Crystal, Symmetry, Case, Method, Remark, Result
NpAuPb, F-43m, -, PBE, -, formation energy -0.05 eV/atom
Li2Ac3Rh7 intermetallic, Cm, (110) face, r2SCAN, -, surface energy per unit area 1.26 J m-2
SmAuSb2, P4/nmm, -, r2SCAN+rVV10, 4f moments left out, net magnetic moment μ 0.00 μB per atom
RbScO2, P63/mmc, -, PBE0, -, PBE0 band gap 5.84 eV